Simulation summary

DFT (r2SCAN) predicts that the (100) surface of NbNi3 [Pmmn] (no spin) has a work function φ of 4.78 eV.
DFT (r2SCAN) predicts that the (101̄0) surface of alpha2-Ti₃Ga has a work function φ of 4.11 eV.
DFT (LDA) predicts that the (001) surface of ZrMoSi [Pnma] has a work function φ of 4.35 eV.
DFT (r2SCAN) predicts that the (110) surface of SrGa4 [I4/mmm] has a work function φ of 3.65 eV.
DFT (r2SCAN) gives the (211) surface of CsCl-type TiTc a work function φ of 3.97 eV.
DFT (r2SCAN) predicts that the (101) surface of Ba2O [P4/nmm] has a work function φ of 2.19 eV.
DFT (r2SCAN) predicts that the (110) surface of HfPdCu [#107] has a work function φ of 4.40 eV.
r²SCAN+rVV10 predicts that the (100) surface of AcSb [Fm-3m] has a work function φ of 3.81 eV.
r²SCAN+rVV10 gives the (102) surface of Nb₅Si₂As [#140] a work function φ of 4.17 eV.
r²SCAN+rVV10 gives the (001) surface of Th₃OsTe₂ [#12] a work function φ of 4.48 eV.
r²SCAN+rVV10 gives the (01-15) surface of Pb3Te4 [R-3m] a work function φ of 4.51 eV.
DFT (r2SCAN) predicts that the (201) surface of Hf₃Si₂ [#127] has a work function φ of 4.21 eV.
DFT (PBEsol) gives the (001) surface of ZrVGe [#139] a work function φ of 3.07 eV.
r²SCAN+rVV10 predicts that the (112̄0) surface of Pd₂BiPo [#187] has a work function φ of 4.53 eV.
DFT (r2SCAN) gives the (211) surface of Ta₂Ge [#140] a work function φ of 4.36 eV.
rev-vdW-DF2 predicts that the (0001) surface of 1T-titanium diselenide [#164] has a work function φ of 5.57 eV.
DFT (r2SCAN) predicts that the (0001) surface of Zr₅ZnSn₃ [#193] has a work function φ of 3.43 eV.
DFT (r2SCAN) predicts that the (111) surface of GdPd₅ [#65] has a work function φ of 4.12 eV.
DFT (r2SCAN) gives the (001) surface of TiPt₂Cu [#139] a work function φ of 4.60 eV.
DFT (r2SCAN) predicts that the (0001) surface of Ti₄TaGe₃ [#162] has a work function φ of 3.24 eV.
DFT (r2SCAN) predicts that the (011̄2) surface of Mg₂Ir₃Si [#166] has a work function φ of 4.45 eV.
r²SCAN+rVV10 gives the (001) surface of TiTaSe [P4/nmm] a work function φ of 3.99 eV.
DFT (PBEsol) predicts that the (0001) surface of CaAcIn [#194] has a work function φ of 2.74 eV.
DFT (r2SCAN) predicts that the (131) surface of Ti₃ON [#12] has a work function φ of 2.93 eV.
DFT (PBEsol) gives the (100) surface of YMoC2 [Pnma] a work function φ of 4.09 eV.
DFT (r2SCAN) gives the (301) surface of Al₈Ge [#139] a work function φ of 4.14 eV.
r²SCAN+rVV10 predicts that the (311) surface of Zr₅N₂ [#15] has a work function φ of 3.39 eV.
DFT (r2SCAN) gives the (001) surface of Sr₅Si₃ [#140] a work function φ of 3.55 eV.
r²SCAN+rVV10 gives the (111) surface of CsCl-type LaTl a work function φ of 3.42 eV.
DFT (r2SCAN) gives the (131) surface of Li₄SrCu₂ [#65] a work function φ of 3.16 eV.
DFT (r2SCAN) predicts that the (0001) surface of BaCu₂Ga [#166] has a work function φ of 1.99 eV.
DFT (r2SCAN) gives the (100) surface of LaPd5P2 [Immm] a work function φ of 4.22 eV.